Calculated properties

AlGaV3 (space group C2/m, No. 12) by r2SCAN meta-GGA => V 3d orbital occupancy per atom 3.9, occupied V 3d band center relative to the Fermi level -1.33 eV, Ga 4s orbital occupancy per atom 1.1, occupied Ga 4s band center relative to the Fermi level -7.00 eV, Ga 4p orbital occupancy per atom 2.5, occupied Ga 4p band center relative to the Fermi level -3.19 eV
Cu2Pd5Ti5 (space group C2/m, No. 12) by r2SCAN meta-GGA => Ti 3d orbital occupancy per atom 2.8, occupied Ti 3d band center relative to the Fermi level -1.91 eV, Pd 4d orbital occupancy per atom 9.2, occupied Pd 4d band center relative to the Fermi level -3.89 eV, Cu 3d orbital occupancy per atom 9.7, occupied Cu 3d band center relative to the Fermi level -3.00 eV
TaNb6Ga (space group Pm-3) by r2SCAN meta-GGA => Ga 4p orbital occupancy per atom 2.4, occupied Ga 4p band center relative to the Fermi level -2.42 eV
PdNiAg2F6 (space group P-1, No. 2) by r2SCAN+U => F 2p orbital occupancy per atom 5.7, F 2p-band center vs. VBM (occupied states) -4.55 eV
PdY2Si3 (space group P6/mmm, No. 191) by r2SCAN meta-GGA => Y 4d orbital occupancy per atom 2.1, occupied Y 4d band center relative to the Fermi level -2.67 eV, Pd 4d orbital occupancy per atom 9.3, occupied Pd 4d band center relative to the Fermi level -4.14 eV, Si 3p orbital occupancy per atom 3.0, occupied Si 3p band center relative to the Fermi level -3.66 eV
InAu (space group Pnma, No. 62) by r2SCAN meta-GGA => Au 5d orbital occupancy per atom 9.6, occupied Au 5d band center relative to the Fermi level -5.05 eV, In 5s orbital occupancy per atom 1.3, occupied In 5s band center relative to the Fermi level -5.47 eV, In 5p orbital occupancy per atom 2.0, occupied In 5p band center relative to the Fermi level -3.86 eV
W2AlCuO8 (space group P2/c, No. 13) by r2SCAN meta-GGA => Cu 3d orbital occupancy per atom 9.6, Cu 3d-band center vs. VBM (occupied states) -1.20 eV, Al 3p orbital occupancy per atom 0.6, Al 3p-band center vs. VBM (occupied states) -7.29 eV, W 5d orbital occupancy per atom 3.1, W 5d-band center vs. VBM (occupied states) -6.81 eV
AuCs4IBr2 (space group P2/m, No. 10) by r2SCAN+rVV10 => Br 4p orbital occupancy per atom 5.8, Br 4p-band center vs. VBM (occupied states) -1.39 eV